formula, case, method, ground-state q_Bader(Al) [e], "Bader charge on Al in the core-hole state, including the charge of the hole [e]"
bare alpha-Al2O3 (0001), surface Al atom (bonded to 3 O; level with the surface's top heavy atom; one of 7 alike), r2SCAN on r2SCAN+rVV10 geometries, 2.45, 2.88